DFT results

[r2SCAN meta-GGA] Co2Rh (space group I4/mmm), (103) surface: vacuum work function = 4.83 eV
[r2SCAN meta-GGA] NaNbO3 (space group P-1, triclinic): magnetization M = 0.00 μ_B/atom